Calculated properties

## gaseous HfCp(OH)2, name: (cyclopentadienyl)dihydroxohafnium
PBE0-D3(BJ)//ωB97X-D3(BJ) results
remark: not checked against measurements
VIE: 5.96 eV
adiabatic IP: 5.86 eV
adiabatic EA: 0.08 eV
vertical detachment energy (VDE) of the anion: 0.58 eV

## gaseous Zn(NH2), name: amidozinc
r²SCAN-D4//ωB97X-D3(BJ) results
remark: not checked against measurements
VIE: 8.21 eV
adiabatic IP: 8.15 eV
vertical electron affinity: 1.03 eV
adiabatic EA: 1.12 eV
vertical detachment energy (VDE) of the anion: 1.20 eV